{"compound": "amorphous In-Ga oxide (In:Ga = 1:5)", "system": "O atom (of a hydroxyl; neighbours Ga at 2.02 Å (which has 5 O), Ga at 2.03 Å (5 O); H at 0.973 Å; 0.97 Å from the defect) at interstitial H (charge -1; as a hydroxyl; nearest metals Ga at 2.3 Å, Ga at 2.5 Å, Ga at 2.6 Å, Ga at 2.7 Å and Ga at 2.9 Å)", "method": "HSE06 ΔSCF on r²SCAN geometries", "remark": "a learned potential made the glass; metals trap two of the electrons, and in HSE06 such forms are almost never as stable as charge +1; includes a lasting rearrangement of the glass; without the cell's charged background, about 0.2 eV higher per unit of positive charge", "E_B(O 1s) − ⟨E_B(O 1s, defect-free film)⟩ [eV]": 0.56}
{"compound": "indium gallium zinc oxide", "space_group": "P2/m", "system": "vacancy–Sn defect pair (VIn–SnIn), Ga and Zn ordered in rows, charge -1, spin 1/2, on the In site with 6 O at a mean 2.19 Å and the In site with 6 O at a mean 2.19 Å, about C1 symmetry, nucleus: In with 6 O at 2.11 to 2.27 Å, 3.98 Å from the atom with the most spin", "method": "DD-PBE0 on HSE06 geometries", "NQCC of ¹¹⁵In [MHz]": -143, "integrated spin magnetization in the atom's Voronoi volume [electrons]": 0.000}
{"compound": "W(110) (clean surface)", "system": "surface W atom (bonded to 10 W, and to Al of the adsorbate; level with the adsorbate-free surface's top heavy atom) beside intact adsorbed AlCl3, coverage 0.88 per nm²", "method": "r²SCAN on r²SCAN+rVV10 geometries", "remark": "at best metastable, as a reacted form is lower", "atoms-in-molecules (AIM) charge on W in the ground state [e]": -0.40, "q_Bader(W) with the core hole (hole charge included) [e]": -1.05}
{"compound": "clean (11-20) surface of the 4H polytype of SiC", "system": "P atom (in PH2; bonded to 2 H, and to C of the surface) of reacted PH3 (split into PH2 (on C) and H (on Si)), coverage 0.93 per nm²", "method": "r²SCAN ΔSCF on r²SCAN+rVV10 geometries", "remark": "its lab check passed, but had no case like this; other products may be lower", "BE(P 2p3/2) relative to E_vac of the surface prior to adsorption (single-line experimental calibration) [eV]": 136.60}
{"compound": "Rh(acac)(cod) adsorbed on Rh(211) precovered with 11.2 H per nm²", "system": "1.78 nm² cell, acac: acetylacetonate, cod: 1,5-cyclooctadiene", "method": "RPBE//rev-vdW-DF2", "remark": "the same calculation in rev-vdW-DF2 missed its lab check on clean surfaces", "surface binding energy of the adsorbate, E_b (negative if bound) [eV]": 1.37, "coverage-induced change in adsorption energy from the clean surface (positive if weaker) [eV]": 1.53}
{"compound": "wurtzite aluminium nitride", "space_group": "P63mc", "system": "Co substitutional on Al (CoAl), charge -1, spin 3/2, about C3v symmetry, nucleus: Co with 4 N at 2.02 to 2.03 Å, part of the defect and with the most spin", "method": "PBEsol on HSE06 geometries", "remark": "transition-metal guests' couplings missed their lab check; the orbital term is left out, and may be large", "isotropic hyperfine coupling constant of ⁵⁹Co [MHz]": -91.5, "anisotropic ⁵⁹Co hyperfine parameter b (A∥ = a + 2b) [MHz]": -4.74}
{"compound": "reaction Pt(CH2CHCH2)2* → Pt(CH2CHCH2)(CH2CHCH)* + H* on Si-terminated PtSi(011) (axes b < a < c) precovered with 3.8 CH3 per nm²", "system": "1.58 nm² cell", "method": "r²SCAN+rVV10//rev-vdW-DF2", "remark": "the same calculation in rev-vdW-DF2 missed its lab check on clean surfaces' barriers; the barrier may be too high, as the path starts above the reactants' lowest state; the layer rearranges into a higher form than its reference, and a lower one may exist; the barrier may be too low, as DFT didn't follow the whole path", "E_TS relative to the gas-phase reactant [eV]": -1.26, "change in transition-state energy from the clean surface, with both energies relative to the gas [eV]": 2.19}
{"compound": "InAl3P4", "space_group": "P-43m", "system": "Au on Al's site, an ordered alloy", "method": "DD-RSH-CAM", "lowest charge state that is stable [e]": -2}
{"compound": "N dangling bond + H, backed by two Si, near the interface of Si3N4 on polar Al0.25Ga0.75N faces", "system": "5.4 Å into the amorphous Si3N4 from interface 1, the metal face, (0001), of Al0.25Ga0.75N against Si3N4", "method": "DFT-HSE06", "remark": "one site in one model; a lower structure may be missing; a form with H as a separate proton is probably lower; not checked against measurements", "H binding energy (positive if bound) relative to interstitial H 5.7 Å into amorphous Si3N4, Fermi level at the VBM of Al0.25Ga0.75N [eV]": -1.37}
{"compound": "yttrium aluminum garnet (Y3Al5O12)", "system": "Se substitutional on O (SeO)", "method": "DD-RSH-CAM", "remark": "the host's gap may be too wide", "(4+/2+) level relative to the valence band maximum [eV]": 3.17, "(4+/2+) level's depth below the conduction band minimum [eV]": 4.91, "(2+/0) level relative to the valence band maximum [eV]": 3.32, "(2+/0) level's depth below the conduction band minimum [eV]": 4.76}
{"compound": "amorphous indium-zinc oxide (1:2 In:Zn)", "system": "O atom (bonded to 1 In and 3 Zn; 3.37 Å from the defect) at interstitial H (charge -1; as H on metal; nearest metals Zn at 1.6 Å, Zn at 1.8 Å, Zn at 2.5 Å, In at 2.9 Å and Zn at 3.3 Å)", "method": "LAK on r²SCAN geometries", "remark": "such values missed their lab check; a learned potential made the glass; usually not the lowest form at this charge", "¹⁷O quadrupolar coupling constant C_Q [MHz]": -2.90}
{"compound": "substitutional F on the O site in amorphous Ga-Zn-O (Ga:Zn = 1:1)", "system": "mean over sites", "method": "HSE06 + transition-state theory with r²SCAN prefactors", "remark": "a learned potential made the glass; not checked against measurements; a lower hop is often missed; one hop doesn't show how mobile it is", "lg of the lowest-barrier F migration-hop rate in s⁻¹, charge +1, at 100 °C": -7.9, "lg of the lowest-barrier F migration-hop rate in s⁻¹, charge +1, at 250 °C": -1.9, "lg of the lowest-barrier F migration-hop rate in s⁻¹, charge +1, at 400 °C": 1.5}
{"compound": "K_Ta in a-TaC", "system": "mean over sites", "method": "PBEsol on r²SCAN geometries", "remark": "not checked against measurements; a learned potential made the glass", "E_f of the substitutional defect relative to bulk K and bulk Ta [eV]": 4.64}
{"compound": "N-substituted 2H-MoSe2 (P63/mmc, 1% of Se replaced, N_N = 3.2×10²⁰ cm⁻³)", "system": "bulk layered crystal, periodic array of neutral dopants, at the undoped r2SCAN+rVV10 lattice, no spin-orbit coupling", "method": "LAK on r²SCAN+rVV10 geometries", "remark": "not checked against measurements; its carriers are neither clearly free nor bound; the valence band edge is ill-defined", "calculated average minority-spin in-gap impurity band energy relative to the VBM [eV]": 0.18, "calculated bottom of the in-gap minority-spin impurity band, measured from the valence band maximum [eV]": 0.15, "calculated upper limit of the minority-spin band of impurity gap states above the valence-band maximum (VBM) [eV]": 0.22, "filling fraction of the minority-spin dopant-induced band in the bandgap [%]": 4, "percentage nitrogen character of the dopant-induced in-gap band in the minority spin channel [%]": 11, "contribution from the neighbours of N to the impurity band in the band gap (minority spin) [%]": 15}
{"compound": "amorphous In-Ga-Zn-O (In:Ga:Zn = 2:3:1)", "system": "O atom (bonded to 1 In and 2 Ga at 1.90 to 2.16 Å), defect-free, quenched sample 6", "method": "HSE06 on r²SCAN geometries", "remark": "such values missed their lab check; a learned potential made the glass", "¹⁷O quadrupolar coupling constant C_Q [MHz]": 3.85}
{"compound": "gallium(III) antimonide", "space_group": "F-43m", "system": "in tension along [210], other stresses relaxed", "method": "DFT-r2SCAN", "relative change in volume ΔV/V_0 under 1% tensile strain [%]": 0.5, "relative change in volume ΔV/V_0 under 2.5% tensile strain [%]": 1.3, "relative change in volume ΔV/V_0 under 5% tensile strain [%]": 2.5, "relative change in volume ΔV/V_0 under 7.5% tensile strain [%]": 3.8, "relative change in volume ΔV/V_0 under 10% tensile strain [%]": 5.1, "relative change in volume ΔV/V_0 under 12.5% tensile strain [%]": 6.1}
{"compound": "germanium (111), monolayer hydrogen-terminated (one H per top Ge atom), after 4.8 H per nm² are replaced by bromine", "system": "reaction H(surface) + HBr(g) → Br(surface) + H2(g), 1.25 nm² cell", "method": "RPBE//r²SCAN+rVV10", "remark": "r2SCAN+rVV10 missed its lab check on metals", "mean differential reaction energy over the range from zero to this coverage [eV]": -0.59, "interval-averaged reaction energy (coverage from 2.4/nm² to the current coverage) [eV]": -0.48}
{"compound": "gaseous ClO", "system": "name: chlorine monoxide", "method": "binary-encounter-Bethe (BEB) theory on G0W0 levels//ωB97X-D3(BJ)", "remark": "not checked against measurements", "energy of the electron-impact ionisation cross-section maximum [eV]": 85}
{"compound": "SiI3N(C(CH3)(NCH3))(CH3) on the CoSi2(110) surface terminated by both Co and Si", "method": "rev-vdW-DF2", "remark": "a lower, chelated state may have been missed; some starts fell apart, so it may be short-lived", "internal Si-I bond length of the adsorbate [Å]": 2.49}
{"compound": "cubic La2O3", "space_group": "Ia-3", "system": "H on O's site", "method": "DFT-r2SCAN", "Bader charge on H for defect charge state q = +1 [e]": -0.70}
{"compound": "the aqueous cleavage of the Si-O bond of Si(OH)2F-OSi(OH)3 (a cluster model of SiO2) by acid hydrolysis with H3O⁺", "system": "2 further explicit waters, etchant at 1 mol/L, associative path", "method": "ωB97M-V/SMD//B3LYP-D4", "remark": "this method missed its lab check; probably too high, as the hydronium must stay beside the bond", "reactant complex (RC) electronic energy relative to infinitely separated reactants [kJ/mol]": -50.3, "electronic energy of the first transition state (Si-O bond formation) relative to the separated reactants [kJ/mol]": -17.4, "electronic energy of formation of the first intermediate (adduct) from the isolated reactants [kJ/mol]": -25.5, "electronic energy change from the isolated reactants to transition state 2 (hydrogen transfer) [kJ/mol]": 15.7, "electronic energy of the second intermediate (adduct) relative to the isolated reactants [kJ/mol]": 12.4, "third-transition-state electronic energy ΔE measured from the isolated reactants (Si–O bond scission accompanied by H transfer) [kJ/mol]": 19.4}
{"compound": "SiCl4* → SiCl3* + Cl* step on NbSi2(10-12) with Si termination and 9.1 Cl per nm² preadsorbed", "system": "1.53 nm² cell", "method": "harmonic transition-state theory on RPBE//rev-vdW-DF2", "remark": "the surface itself rearranges; the layer rearranges into a lower form than its reference; the layer has a lower arrangement that the search missed; the barrier may be too high, as the path starts above the reactants' lowest state; counts from the reactant's rearranged layer; the top may be too high, as its layer is in a higher form than the reactant's; the search may have missed a lower arrangement of the layer; may include a further rebuilding of the surface; the barrier may be too low, as DFT didn't follow the whole path; may be too fast, as any rise to the separated fragments isn't counted; the reactant is unbound in this method, so this means little", "200 °C forward rate constant, log10(k/s⁻¹)": -17.7, "300 °C forward rate constant, log10(k/s⁻¹)": -12.4, "400 °C forward rate constant, log10(k/s⁻¹)": -8.6}
{"compound": "3-atom Fe cluster on clean Si(100), p(2×2) asymmetric-dimer reconstruction", "system": "lowest form found, unreacted with the surface", "method": "DFT-PBEsol", "remark": "the same calculation in r2SCAN+rVV10 missed its lab check; may include a change of the surface itself; an atom lies within the surface; rests on an intact structure that is metastable against reacting with the surface; the flat form isn't level", "formation energy per atom with respect to bulk metal [eV]": 0.59, "E_b = (E_slab + n E_atom − E_cluster/slab)/n [eV]": 5.07}
{"compound": "gaseous SiF3(hfac)", "system": "name: trifluoro(hexafluoroacetylacetonato)silane", "method": "G0W0@ωB97X-D3(BJ)//ωB97X-D3(BJ)", "remark": "not checked against measurements", "binding energy of occupied level 17 counted down from the HOMO, degenerate levels counted once [eV]": 21.1, "binding energy of occupied level 18 counted down from the HOMO, degenerate levels counted once [eV]": 21.3, "binding energy of occupied level 19 counted down from the HOMO, degenerate levels counted once [eV]": 22.3, "binding energy of occupied level 20 counted down from the HOMO, degenerate levels counted once [eV]": 23.1, "binding energy of occupied level 21 counted down from the HOMO, degenerate levels counted once [eV]": 24.6, "binding energy of occupied level 22 counted down from the HOMO, degenerate levels counted once [eV]": 25.5}